Computed values

At the DD-PBE0 level, Mg3HgO4 (P-43m) shows a theoretical band gap of 3.02 eV.